First-principles data

[LDA] monoclinic B₂Nb₂SO₇ in No. 8 (remark: doubtful: it includes the strain energy of another functional's geometry): energy of formation = -2.6 eV per atom
[PBE] rhombohedral YSc₂InN₄ in No. 166: energy of formation = -1.3 eV per atom
[BLYP] Na2TaNbO6 in C2: energy of formation = -2.7 eV per atom
[PBE] CrNbO4 in I41md (remark: doubtful: it includes the strain energy of another functional's geometry): energy of formation = -2.4 eV per atom
[LAK] orthorhombic ordered Hf₀.₅Zr₀.₅O₂ in No. 19 (remark: doubtful: it includes the strain energy of another functional's geometry): energy of formation = -3.9 eV per atom
[SevenNet-0 (machine-learned potential)] sudburyite (palladium antimonide): energy of formation = -0.4 eV per atom
[PET-OMat-S (machine-learned potential)] hexagonal tantalum ditelluride in No. 194 (remark: doubtful: it includes the strain energy of another functional's geometry): energy of formation = -0.3 eV per atom
[PBE] ZrPtSi2 in Pmn21: energy of formation = -0.7 eV per atom
[LDA] monoclinic TaWS₄ in No. 8: energy of formation = -1.2 eV per atom
[PBEsol] In5GaTe2Se4, sheet: energy of formation = -0.4 eV per atom
[PBE+D3(BJ)] CdCl2 in R-3m, sheet, 1 layer: energy of formation = -1.2 eV per atom
[PBE] NbSnS4 in C2/m, sheet, 1 layer (remark: doubtful: it includes the strain energy of another functional's geometry): energy of formation = -0.6 eV per atom
[LDA] trigonal Ge₂Sb₂Se₅ in No. 164 (remark: doubtful: it includes the strain energy of another functional's geometry): energy of formation = -0.2 eV per atom
[PET-OMat-S (machine-learned potential)] monoclinic ZrSnS₂Se₂ in No. 10, two-dimensional (2D) nanosheet, 1 layer (remark: doubtful: it includes the strain energy of another functional's geometry): energy of formation = -0.9 eV per atom
[PBE] L12 MnNi₃: energy of formation = -0.1 eV per atom
[LDA] tetragonal CaFe₂PAs in No. 107: energy of formation = -0.9 eV per atom